Simulation summary

| formula | space group | system | method | computed bandgap energy [eV] | lab value |
|---|---|---|---|---|---|
| Mg₄ZnSe₅ | R-3m | - | MN15 | 3.6 | - |
| Na₂IrBr₆ | Fm-3m | - | HSE12s | 0.0 | - |
| HfZr₃Mo₂Si₄ | Immm | - | hybrid DFT (HSE06) | 0.0 | - |
| TaMo2 | Fd-3m | - | MN12-SX | 0.0 | - |
| MgMnSi | P4/nmm | - | OFR2 | 0.0 | - |
| NbMoCu3Al3 | Pmm2 | +2.4% uniaxial strain along [001] | SCAN | 0.0 | - |
| ZnSnO₂ | Imma | - | DFT-LDA | 1.4 | - |
| Zn2SSe | Cm | -1% uniaxial strain along [100] | DFT (r2SCAN) | 2.3 | - |
| TiO₂ (titania) | I4₁/amd | - | PBE0 | 5.7 | TiO2 (phase not stated): band gap = 3.2 eV |
| IrCoPbO₆ | P-31c | - | mBEEF | 0.0 | - |
| CaS₂ (calcium disulfide) | Pa-3 | - | MN12-SX | 3.8 | - |
| V4Nb3 | R-3m | - | SG4 | 0.0 | - |
| AgGaO2 | Pna21 | - | HSEsol | 1.7 | band gap = 2.18 eV (β, cristobalite structure) |
| Sc₂O₃ (scandia) | R-3c | - | DFT-LDA | 4.2 | Sc2O3 (cubic, Ia-3): band gap = 6.0 eV |
| Pb2SnSTe2 | I4/mmm | at 3 GPa | hybrid DFT (HSE06) | 0.4 | - |
| SrPbW₂S₈ | I-4 | - | hybrid DFT (HSE06) | 1.9 | - |